DFT results

Task: estimate the DFT-r2SCAN result for V12CrSn3 (Pmmm).
Answer: nearest-neighbour spacing d(V–V) 2.24 Å, V–Cr nearest-neighbor distance 2.59 Å and V–Sn nearest-neighbor distance 2.73 Å

Task: estimate the DFT-r2SCAN result for Ta4PtSi (P4/mcc).
Answer: nearest-neighbour spacing d(Pt–Pt) 2.54 Å, nearest-neighbour spacing d(Si–Si) 2.54 Å and Ta–Si nearest-neighbor distance 2.65 Å

Task: estimate the DFT-r2SCAN result for La2Ni8As (Amm2).
Answer: Ni–As nearest-neighbor distance 2.32 Å, nearest-neighbour spacing d(Ni–Ni) 2.43 Å and La–Ni nearest-neighbor distance 2.81 Å

Q: What does DFT-r2SCAN give for YAuSe2 (Ama2)?
A: The Au–Se nearest-neighbor distance is 2.50 Å and the Y–Se nearest-neighbor distance is 2.81 Å.

Q: What does DFT-r2SCAN give for Ti3Ir (Immm)?
A: The Ti–Ir nearest-neighbor distance is 2.67 Å.

Task: estimate the DFT-r2SCAN result for KHgRu2O8 (P-1).
Answer: Ru–O nearest-neighbor distance 1.73 Å, Hg–O nearest-neighbor distance 2.32 Å and K–O nearest-neighbor distance 2.65 Å

Q: What does DFT-r2SCAN give for Y2Cu3GaGe4 (P-4m2)?
A: The Cu–Ge nearest-neighbor distance is 2.32 Å, the Ga–Ge nearest-neighbor distance is 2.53 Å and the Y–Cu nearest-neighbor distance is 3.12 Å.

Task: estimate the r²SCAN+rVV10 result for RbCr3Te5 (C2/m).
Answer: Cr–Te nearest-neighbor distance 2.69 Å and Rb–Te nearest-neighbor distance 3.64 Å

Q: What does DFT-r2SCAN give for Cr3FeRh12 (P4/mmm)?
A: The Cr–Rh nearest-neighbor distance is 2.66 Å, the Fe–Rh nearest-neighbor distance is 2.67 Å and the nearest-neighbour spacing d(Rh–Rh) is 2.67 Å.

Task: estimate the r²SCAN+rVV10 result for MoP2O8 (P2_12_12).
Answer: P–O nearest-neighbor distance 1.48 Å and Mo–O nearest-neighbor distance 1.68 Å

Task: estimate the DFT-r2SCAN result for Li3Ce2HfS6 (C2/m).
Answer: Li–S nearest-neighbor distance 2.52 Å, Hf–S nearest-neighbor distance 2.59 Å and Ce–S nearest-neighbor distance 2.84 Å

Task: estimate the DFT-r2SCAN result for Mg2AuZn3 (R-3m).
Answer: nearest-neighbour spacing d(Zn–Zn) 2.57 Å, Au–Zn nearest-neighbor distance 2.63 Å and Mg–Au nearest-neighbor distance 3.01 Å